First-principles data

Formula; System; Method; Remark; Result
CH3O adsorbed on Si-terminated Mo5Si3(110); -; RPBE//rev-vdW-DF2; the same calculation in rev-vdW-DF2 missed its lab check; ΔEf (vs. CH₄(g), H₂O(g), H₂(g)) 0.68 eV
Ir(acac)3(ad) → Ir(acac)2(ad) + acac(ad) at the iridium (211) surface; acac: acetylacetonate; harmonic transition-state theory on r2SCAN+rVV10//rev-vdW-DF2; "the same calculation in rev-vdW-DF2 missed its lab check on barriers; DFT didn't follow the whole path"; "base-10 logarithm of the forward reaction rate constant in s⁻¹ at 200 °C 1.1; base-10 logarithm of the forward reaction rate constant in s⁻¹ at 300 °C 3.3; base-10 logarithm of the forward reaction rate constant in s⁻¹ at 400 °C 4.9; lg(k_rev/s⁻¹) at 300 °C, site-normalised, unit coverages -30.6; log10 of the reaction probability per gas-surface collision at 300 °C 0.0"